At the PBEsol level, a neutral La monovacancy in La₃MoO₆ [#148] (supercell of 40 atoms) (remark: not the ground state) shows a net spin moment of the cell of 9 μB and a largest spin moment on one atom of 1.452 μB.

According to PBEsol, a (100)-oriented surface of YScSb [#129] (t_film = 8.6 Å) has a work function of 3.51 eV.

At the PBEsol level, a (110)-oriented surface of Ni₂MoGe₃ [#26] (t_film = 9.8 Å) shows a work function of 4.64 eV.

At the r²SCAN level, a neutral monovacancy (11-fold site) in manganese (Mn) [#63] (supercell of 24 atoms) (remark: doubtful) shows a density of states within about 0.4 eV of the Fermi level of 0.936 states/eV per atom, a spin polarisation near the Fermi level of -3.20 %, a net spin moment of the cell of 8.004 μB and a largest spin moment on one atom of 3.015 μB.

According to HSE06, an Al-on-Co substitution (next to 6 Co, 5 Ni and 1 Pd) in Co₃PdNi₄ [#6] (sublattice concentration 1/12) (remark: doubtful: the cells may be in different spin or electronic states, so their differences needn't come from the stated change) has a density of states within about 0.4 eV of the Fermi level of 0.267 states/eV per atom, a spin polarisation near the Fermi level of -15.53 %, a net spin moment of the cell of 35.02 μB and a largest spin moment on one atom of 2.156 μB.

At the HSE06 level, PtNi₂ [#63] shows a net moment of 0.72 μB per atom.

At the HSEsol+SOC level, a (110)-oriented surface of lutetium tantalate (LuTaO₄) [#12] (t_film = 11.3 Å) shows an electron affinity of 1.98 eV.

According to MS-PBEl, Cu3Au-type PtNi₃ has a density of states within about 0.4 eV of the Fermi level of 1.121 states/eV per atom, a spin polarisation near the Fermi level of -62.96 % and a largest spin moment on one atom of 0.851 μB.

According to vdW-DF3-opt1, a (10-10) thin film of Ca₂MgRh₃ (~10 Å thick, indexed on the ordered crystal's axes) has a density of states within about 0.2 eV of the Fermi level of 0.808 states/eV per atom.

At the LDA level, a neutral Sr interstitial in BaSrMg4 [F-43m] (24-atom cell) shows a density of states within about 0.4 eV of the Fermi level of 0.777 states/eV per atom.

According to PBEsol+D3(BJ), the (100) surface of Na2TlPO4 [I-42m] (5.6 Å film) (remark: doubtful: it includes the strain energy of another functional's geometry) has a surface energy of 0.68 J/m².

According to AM05, a (100)-oriented surface of Sr₄BiTe₂Br [#139] (t_film = 9.9 Å) (remark: doubtful: it includes the strain energy of another functional's geometry) has a surface energy of 0.34 J/m².

At the PBEsol level, a (110)-oriented surface of AuAg₃ [#63] (t_film = 9.9 Å) shows a density of states within about 0.2 eV of the Fermi level of 0.248 states/eV per atom.

According to r²SCAN, a neutral Al vacancy (14-fold site) in V2Al3 [C2/m] (30-atom cell) has a mean outward shift of the defect site's first shell of neighbours of -0.024 Å and a largest shift of a host atom of 0.293 Å.

According to MGGAC, the (100) surface of BaAu2Ga2 [I4/mmm] (9.1 Å film) has a work function of 3.64 eV.

According to PET-OMat-S (machine-learned potential), TiCu₂Ag₆ [#71] has a volume of 16.5 Å³ per atom.